Compound & Case & Theory & Remark & Result \\
\hline
amorphous SiO2 with 4.1 Si-CH3 per nm² & etch step (*O)2Si(CH3)2 + H2O(g) → (*O)2Si(CH3)(OH) + CH4(g) (H2O replacing CH3), at the Si that starts bonded to O at 1.64, O at 1.65, C at 1.84 and C at 1.85 Å, whose 1.85 Å bond breaks, 1.45 nm² cell & rev-vdW-DF2//r²SCAN+rVV10 & not checked against measurements; may include the release of crowding strain; one patch of a glass that a learned potential made; one site of one small amorphous model & ΣE(isolated products) − ΣE(isolated reactants) -1.12 eV; reaction energy before product desorption (relative to isolated reactants) -1.38 eV \\
MoO$_2$I$_2$* + BH$_2$* → MoO$_2$I* + BH$_2$I* on Mo(321) & - & RPBE//rev-vdW-DF2 & this method puts whole depositions too far uphill & ΔE$_{rxn}$ (species adsorbed separately) 1.24 eV \\
bare Ru(0001) & reaction Hf(OtBu)4 → Hf(OtBu)3* + OtBu* (Hf(OtBu)4 = tetrakis(tert-butoxo)hafnium) at a full inhibitor layer of bis(dimethylamino)dimethylsilane (bound by SiMe2(NMe2)2 → SiC6H17N2* + ½ H2; 1.9 per nm²), less one molecule per cell,, 1.57 nm² cell & optB88-vdW//r²SCAN+rVV10 & not checked against measurements; a product has no bond to the surface, and might desorb & reaction energy from the separated reactants to the adsorbed products 0.40 eV \\